Simulation summary

formula	symmetry	system	theory	result
Cr1 Cs1 Te2	R3m	neutral Cr vacancy, 28-atom cell, from the pure elements	MACE-MPA-0 (machine-learned potential)	defect formation energy 1.48 eV
Ca1 Cr2 Se4	P2/m	-	PBEsol+DMFT	largest lasting magnetic moment of any d shell in the paramagnetic regime 3.300 μB; largest equal-time local magnetic moment of any d shell 3.500 μB
Pt4 S3 Se7 Ti1	P3m1	P at the S position (site 1 of 3), 1 in 9	r²SCAN+D3(BJ)	a 3.648 Å; lattice parameter c 26.77 Å; average bond length at the dopant site (3 nearest neighbors) 2.375 Å; relative variation of the volume per atom -0.874 %
Al1 Nb1 Ni2	P63/mmc	(11-20) slab, 10.0 Å film	PBEsol	surface energy 2.50 J m-2